Computed values

Calculations on Zr6AuAg intermetallic (Pm-3, no. 200) with HSE yield an average volume per atom of 21.1 Å3/atom.
Calculations on Y3Au2Ga intermetallic (P4/mmm, no. 123) (uniaxial strain ε = +0.75% along [100]) with r²SCAN yield a DOS within ~0.2 eV of E_F of 0.523 states/eV per atom, an energy difference ΔE with respect to the unstrained lattice of 0.427 meV atom⁻¹ and a tension-positive uniaxial stress of 0.546 GPa.
Calculations on In4Pd4BiSb3 (indium palladium bismuth antimonide) (P-43m, no. 215) with HSE yield an average volume per atom of 22.9 Å3/atom.
Calculations on LaSbS2F2 (Pmn2_1, no. 31) with SCAN+rVV10 yield an electron effective mass m* of 0.58 m₀.
Calculations on NbNi3Si4 (R3) with GGA-PBEsol yield a DOS within ~0.2 eV of E_F of 0.504 states/eV per atom, an arithmetic mean of the Voigt and Reuss shear moduli of 60.69 GPa, a VRH Young's modulus of 163.2 GPa, an elastic stiffness c11 of 251.0 GPa, an elastic stiffness c12 of 130.7 GPa and an elastic stiffness c13 of 133.3 GPa.
With r²SCAN, we obtain for RbKH2Cl4 (I422, no. 97) a low-frequency dielectric constant of 8.4.
Calculations on Ta2O5 (C2/m) (+2% biaxial strain in the (100) plane) with SevenNet-0 (machine-learned potential) (remark: doubtful: it relaxed to a cell whose proportions differ from the given one's by over 8%) yield an energy difference ΔE with respect to the unstrained lattice of 5.463 meV atom⁻¹ and an average in-plane stress (tensile positive) of 2.379 GPa.
Calculations on YGa2AlN4 (yttrium gallium aluminum nitride) (Pmm2, no. 25) with GGA-PBEsol yield an aggregate shear-wave velocity V_S of 3.382 km s⁻¹ and a Debye temperature Θ_D from the average sound velocity of 486.9 K.
With r²SCAN+SOC, we obtain for Li3O (lithium oxide) (P-31m, no. 162) an average volume per atom of 14.7 Å3/atom.
With WC, we obtain for YHfRuIr intermetallic (I4/mmm, no. 139) (remark: doubtful: it includes the strain energy of another functional's geometry) a formation energy referenced to the P4/mmm phases of YHfIr2 and YHfRu2 of -35.60 meV atom⁻¹.
Calculations on Pt3Pd3Ag3InGa2 (Cmm2, no. 35) with r²SCAN yield a heat of formation of -0.39 eV/atom.
With HSE, we obtain for GaPOTeSe2 (P1, no. 1) an aggregate shear-wave velocity V_S of 1.908 km s⁻¹ and a Debye temperature Θ_D from the average sound velocity of 210.4 K.